Lu3NiGa2Al3 (space group P-62m) by SevenNet-l3i5 (machine-learned potential) => softest optical mode frequency at q = 0 (negative if unstable) 77.02 1/cm
ditantalum silicide (space group I4/mcm), uniaxial ε_[100] = +1.6%, ε⊥ = 0 by r2SCAN+SOC => DOS near EF (about ±0.2 eV) 0.404 states/eV per atom
Pb2ZnHgTe4 (space group P2/m), pressurized to 3 GPa by GAM => calculated band-gap energy 0.00 eV
Sr2CuFeO3Se (space group P4/nmm), fixed Ca2CuFeO3Se cell by GGA-PBEsol => average nearest-neighbor distance 2.162 Å, average distance from the Sr site to its first coordination shell 2.445 Å
NbMoTi2O8 (space group C222) by MACE-MPA-0 (machine-learned potential) => softest optical mode frequency at q = 0 (negative if unstable) -116.3 1/cm
Sr3Sc3Ge2NbO14 (space group P321) by HSE06 => calculated band-gap energy 5.63 eV
TiIr (space group P4/mmm), uniaxial strain ∥ [110]: +1.6% by HSEsol => DOS near EF (about ±0.2 eV) 0.598 states/eV per atom, mean magnitude of the group velocity on the Fermi surface 5.714 10⁵ m/s, strain energy 2.303 meV/atom, uniaxial stress (+ tensile, − compressive) 3.162 GPa
xenon(II) bromide (space group I4/mmm) by SevenNet-0+D3(BJ) (machine-learned potential) (remark: doubtful: it relaxed to a cell whose proportions differ from the given one's by over 8%) => enthalpy of formation -0.04 eV per atom
Ba2Cd4Si3GeO14 (space group Pm) by HSE06 => calculated minimum direct band gap 4.215 eV
Ba2SrMgTe4 (space group P2/m) by GGA-PBEsol => softest optical mode frequency at q = 0 (negative if unstable) 40.81 1/cm
BaCdBiH (space group P4/nmm), on the lattice of BaCdBiF by HSE06 => calculated minimum direct band gap 0.733 eV
MgIn2 (space group I4/mmm) by MACE-MPA-0 (machine-learned potential) => softest optical mode frequency at q = 0 (negative if unstable) 46.52 1/cm